Simulation summary

Zr4CAs4 (100) [I4/mmm], 9.3 Å thick layer; PBEsol; IP 4.50 eV
Ge4STeSe2 [Pm]; rVV10 (remark: doubtful: the cell and its end members may not have kept one structure); mixing energy relative to Ge4SSe3 and Ge4STe3 in the Pm structure 16.55 meV per atom